We ran r2SCAN+U on TlMn₂OF₇ [Imm2] and found that its density is 5.22 g/cm³ and its energy above competing phases is 62 meV/atom. When Ca₃AgRuO₆ [C2/c] is calculated with r²SCAN, the density is 4.92 g/cm³, the energy above competing phases is 74 meV/atom and the cohesive energy is 5.10 eV/atom. We ran r²SCAN on Li₃Pt₂Au₇ [P4/mmm] and found that its density is 15.64 g/cm³, its energy above competing phases is 10 meV/atom, its cohesive energy is 3.71 eV/atom and its states at Fermi level is 0.26 per eV per atom. We ran r2SCAN+U+rVV10 on ordered W₀.₅Mo₀.₅Cl₃ [P-31m] and found that its density is 4.03 g/cm³ and its energy above competing phases is 41 meV/atom. When TiFeBe₂Ge [I4/mmm] is calculated with r²SCAN, the density is 5.41 g/cm³, the energy above competing phases is 117 meV/atom, the cohesive energy is 4.45 eV/atom and the states at Fermi level is 0.31 per eV per atom. When K₃BS₃ [R3m] is calculated with r²SCAN, the density is 1.78 g/cm³. We ran r2SCAN+rVV10 on Rb₃Au₃Sb₂ [R-3m] and found that its density is 7.02 g/cm³, its energy above competing phases is -35 meV/atom and its cohesive energy is 2.95 eV/atom. We ran PBE on Rb₂Pd₃S₄ [Fmmm] and found that its density is 4.37 g/cm³, its energy above competing phases is -84 meV/atom and its cohesive energy is 3.52 eV/atom. We ran PBE on Lu₃NiOs₅ [R-3m] and found that its density is 16.50 g/cm³, its energy above competing phases is 15 meV/atom, its cohesive energy is 6.95 eV/atom and its states at Fermi level is 0.85 per eV per atom. We ran r2SCAN+U on NaU2Cl6 [P-3] and found that its density is 5.34 g/cm³, its energy above competing phases is 115 meV/atom and its states at Fermi level is 0.89 per eV per atom. We ran r²SCAN on PbTa₂O₆ [Amm2] and found that its density is 8.83 g/cm³, its energy above competing phases is 35 meV/atom and its cohesive energy is 6.71 eV/atom. We ran PBE on Ca₅Ag₃ [I4/mcm] and found that its density is 3.63 g/cm³, its energy above competing phases is -6 meV/atom, its cohesive energy is 2.43 eV/atom and its states at Fermi level is 0.68 per eV per atom.